Simulation summary

substitutional Ru at the Ti site 5.1 Å below the Si/Ti-terminated TiSi(210) surface, setting with a > c > b / RPBE on rescaled rev-vdW-DF2 geometries (remark: the same calculation in rev-vdW-DF2 missed its lab check on pure metals) / Ru-for-Ti substitution energy vs. solid ruthenium and titanium 1.25 eV
substitutional S at a top-layer Si site of Ni/Si-terminated NiSi(010), axis convention b < a < c / RPBE on rescaled rev-vdW-DF2 geometries (remark: the same calculation in rev-vdW-DF2 missed its lab check on pure metals) / reaction energy for substituting S for Si, consuming H2S(g) and releasing H2(g) and Si(s) -0.35 eV / segregation energy relative to the equivalent site 5.0 Å below the surface (negative if this site is favored) -1.79 eV
S-for-Si substitution at one site 5.4 Å below the Si-terminated C49-TiSi2(021) surface, axes a < c < b / rev-vdW-DF2 (remark: this method missed its lab check on pure metals; the real surface would probably be partly covered by its own adatoms) / reaction energy for substituting S for Si, consuming H2S(g) and releasing H2(g) and Si(s) 0.17 eV
Br in place of one Mo atom 2.3 Å below the Mo/Si-terminated tetragonal MoSi2(110) surface, Br relaxes off the site / RPBE on rescaled rev-vdW-DF2 geometries (remark: the same calculation in rev-vdW-DF2 missed its lab check on pure metals; a host atom moved far off its site; metastable, as a structure with a displaced host atom lies over 1 eV lower) / Br_Mo defect formation energy with chemical potentials fixed by gas-phase HBr minus ½ H2 for Br and the elemental solid for Mo 5.91 eV / segregation energy relative to the equivalent site 4.6 Å below the surface (negative if this site is favored) -1.92 eV
Mg on W's site in amorphous W4N, mean over sites / r2SCAN (remark: not checked against measurements; a learned potential made the glass) / E_sub (vs. bulk Mg and bulk W) 0.71 eV
substitutional vanadium on an titanium site in a-Ti42Si8N50, unweighted average over sites / r2SCAN (remark: not checked against measurements; a learned potential made the glass) / E_sub (vs. bulk V and bulk Ti) 1.06 eV
one Ir dopant at a first-layer Pd lattice site of the Pd(111) slab / RPBE on rescaled rev-vdW-DF2 geometries (remark: the same calculation in rev-vdW-DF2 missed its lab check on pure metals) / Ir-for-Pd substitution energy vs. solid iridium and palladium 0.87 eV / segregation energy relative to the equivalent site 4.5 Å below the surface (negative if this site is favored) 0.44 eV
amorphous TiB2 with one Ti atom replaced by Ag, unweighted average over sites / RPBE on r2SCAN geometries (remark: not checked against measurements; a learned potential made the glass) / E_sub (vs. bulk Ag and bulk Ti) 3.36 eV
Nb_Si in CsCl-type RuSi(110) (Ru/Si termination, site depth 2.1 Å) / rev-vdW-DF2 (remark: this method missed its lab check on pure metals) / Nb-for-Si substitution energy vs. solid niobium and silicon 0.21 eV / segregation energy relative to the equivalent site 4.2 Å below the surface (negative if this site is favored) -0.33 eV
substitutional S at the Si site 3.8 Å below the Co/Si-terminated CoSi2(110) surface / RPBE on rescaled rev-vdW-DF2 geometries (remark: the same calculation in rev-vdW-DF2 missed its lab check on pure metals) / reaction energy for substituting S for Si, consuming H2S(g) and releasing H2(g) and Si(s) 1.36 eV
Sc in place of one Mo atom 2.4 Å below the Si-terminated Mo3Si(110) surface / BEEF-vdW on rescaled rev-vdW-DF2 geometries (remark: the same calculation in rev-vdW-DF2 missed its lab check on pure metals) / Sc-for-Mo substitution energy vs. solid scandium and molybdenum 0.27 eV / segregation energy relative to the equivalent site 4.1 Å below the surface (negative if this site is favored) 0.29 eV
Sc in place of one Si atom 4.2 Å below the Si-terminated TaSi2(10-12) surface / BEEF-vdW on rescaled rev-vdW-DF2 geometries (remark: the same calculation in rev-vdW-DF2 missed its lab check on pure metals) / Sc-for-Si substitution energy vs. solid scandium and silicon 1.37 eV
Co/Si-terminated CoSi(100) with one Co atom 3.0 Å below the surface replaced by Nb / rev-vdW-DF2 (remark: this method missed its lab check on pure metals; the clean slab may be magnetic) / reaction energy for substituting Nb for Co, consuming solid Nb and forming ferromagnetic solid Co 1.93 eV
Sc in place of one Co atom 4.0 Å below the ferromagnetic Co(0001) surface / r2SCAN+rVV10 on rescaled rev-vdW-DF2 geometries (remark: the same calculation in rev-vdW-DF2 missed its lab check on pure metals) / reaction energy for substituting Sc for Co, consuming solid Sc and forming ferromagnetic solid Co 0.55 eV
Rh(211) (stepped surface) with Sc on one top-plane Rh site / rev-vdW-DF2 (remark: this method missed its lab check on pure metals) / Sc-for-Rh substitution energy vs. solid scandium and rhodium -2.86 eV / segregation energy relative to the equivalent site 4.5 Å below the surface (negative if this site is favored) -0.97 eV
Rh in place of one Si atom in the top plane of the Si-terminated NbSi2(10-12) surface, Rh relaxes off the site / r2SCAN+rVV10 on rescaled rev-vdW-DF2 geometries (remark: the same calculation in rev-vdW-DF2 missed its lab check on pure metals; metastable, as the impurity lies lower away from the site) / Rh-for-Si substitution energy vs. solid rhodium and silicon 1.15 eV / segregation energy relative to the equivalent site 4.1 Å below the surface (negative if this site is favored) -0.33 eV